| Compound | Space group | System | Functional | Remark | Result |
|---|---|---|---|---|---|
| (21-33) twin-matrix interface in HCP ruthenium | - | - | PBEsol + Landauer transport | the same calculation in r2SCAN missed its lab check | specific resistance 0.629 fΩ m²; average electron reflection coefficient 51.1 %; area-normalised Landauer conductance, G/A 0.8124 ×10¹⁵ S/m² |
| inverse perovskite Sc3AlC | - | structure optimized with r2SCAN | r²SCAN | its Fermi surface is small, so slight doping could change this greatly | Sharvin conductance per unit area through the (001) plane 0.0484 ×10¹⁵ S/m²; Sharvin conductance per unit area through the (110) plane 0.0442 ×10¹⁵ S/m²; Sharvin conductance per unit area through the (111) plane 0.0449 ×10¹⁵ S/m² |
| a-Al2O3 (7.2 OH/nm²) | - | reaction MoCl5 → MoCl4* + Cl* at a full inhibitor layer of methanesulfonic acid (bound by MeSO3H + OH* → CH3SO3* + H2O; 3.6 per nm²), A = 1.11 nm², P = 10 Pa | transition-state theory on HSE06-D3(BJ)//r2SCAN+rVV10 | not checked against measurements; one patch of a glass that a learned potential made; the slab has a lower form; with estimated vibrations | log10 of the first-order rate constant for reaction of the adsorbed species, in s⁻¹, at 400 °C -8.2 |
| non-crystalline In–Ga–Zn oxide with [In]:[Ga]:[Zn] = 1:1:2 | - | Zn atom (bonded to 4 O and 1 H; to 4 O without the defect; 2.03 Å from the defect) at an O vacancy holding one H (charge +1; as H on metal; the missing O was bonded to 2 Ga and 1 Zn; nearest metals Ga at 1.7 Å, Ga at 1.9 Å, Zn at 2.0 Å, In at 3.2 Å and Zn at 3.4 Å) | LAK on r2SCAN geometries | such values missed their lab check; a learned potential made the glass | C_Q(⁶⁷Zn) 14.7 MHz |
| reaction Cu(dmap)2* → Cu(CH3N(CH3)CH2C(CH3)O)(dmap)* + H* on Al-terminated θ-CuAl2(001) precovered with 21.9 Cu per nm² | - | 1.83 nm² cell, dmap: 1-dimethylamino-2-propoxide | optB88-vdW//rev-vdW-DF2 | the same calculation in rev-vdW-DF2 missed its lab check on clean surfaces' barriers; the surface itself rearranges; a bond is so stretched that an adsorbate may be little more than its pieces; the layer has a lower arrangement that the search missed; the barrier may be far too high, as the path may not begin at the reactant's lowest pose; the layer rearranges into a lower form than its reference; the layer is metastable | transition-state energy relative to the adsorbed reactant 1.41 eV |
| capacitor at V = 0 (film: wurtzite Al0.67Sc0.33N (0001), both electrodes: VN (111) with N termination) | - | single-domain film of 8 cation layers, zigzag-chain ordering of the minority cation, abrupt interfaces, rocksalt VN coherently strained to the film | PBEsol in Quantum ESPRESSO on r2SCAN+rVV10 geometries | not checked against measurements; an electrode reconstructed; sensitive to spin | electric field across the film thickness (negative when opposing the polarisation) -0.2 MV/cm |
| the gas-phase dissociative ionization e⁻ + CoF2(NH2) → CoF(NH2)⁺ + F + 2 e⁻ | - | - | PBE0-D3(BJ)//ωB97X-D3(BJ) | not checked against measurements; a ground state's spin is unsure | reaction threshold energy from thermochemistry at 0 K 12.55 eV |
| iridium (Ir) | Fm-3m | monovacancy | r2SCAN + dilute-defect thermodynamics with r2SCAN vibrations | this method missed its lab check on diffusion in compounds, but not in pure metals | log₁₀ of the thermal-equilibrium defect concentration at 400 °C, in defects per lattice site -11.1 |
| Mg2Cu | Fddd | r2SCAN structure, axes a < b < c | LAK + Boltzmann transport with a constant relaxation time | the same calculation in r2SCAN missed its lab check on Hall coefficients for a constant mean free path | ordinary R_H at 295 K (H ∥ a, low-field limit, negative if electron-like) -0.148 ×10⁻¹⁰ m³/C; ordinary Hall effect (OHE) coefficient in a weak b-axis magnetic field at 295 K (negative for electrons) 0.253 ×10⁻¹⁰ m³/C; low-field ordinary Hall coefficient R_H at 295 K for B ∥ c -2.15 ×10⁻¹⁰ m³/C; ordinary Hall effect (OHE) coefficient averaged over orientations at 295 K (weak field, negative for electrons) -0.680 ×10⁻¹⁰ m³/C |
| the reaction Rh(C2H4)2(Cp)* → Rh(cyclo[CCHCHCHCH])(C2H4)2* + H* on Rh(111) precovered with 5.7 NH per nm² | - | 1.57 nm² cell | harmonic transition-state theory on optB88-vdW//rev-vdW-DF2 | the same calculation in rev-vdW-DF2 missed its lab check on clean surfaces' barriers; any barrier to entering the layer is left out; may be too fast, as any rise to the separated fragments isn't counted | log10 of the reactive uptake coefficient at 300 °C, excluding site blocking by the layer -3.4 |
| cubic calcium difluoride | - | calcium-site hafnium | r2SCAN with HSE06 band edges | a further charge may be stable | most positive stable charge 2 e; lower end of the stable charge-state range -2 e |
| wurtzite Al0.75Sc0.25N co-doped with Zn (2.08% of cation sites) and Si (2.08% of cation sites) | - | σ = 0, single SQS configuration, Al34Sc12SiZnN48 | r2SCAN+rVV10 | - | average Z*_Born(Al) for directions perpendicular to c 2.61 e; mean Z*_33 of Al (3 ∥ c) 2.74 e; average Z*_Born(Sc) for directions perpendicular to c 2.99 e; mean Z*_33 of Sc (3 ∥ c) 3.24 e; average Z*_Born(Zn) for directions perpendicular to c 1.80 e; mean Z*_33 of Zn (3 ∥ c) 1.90 e |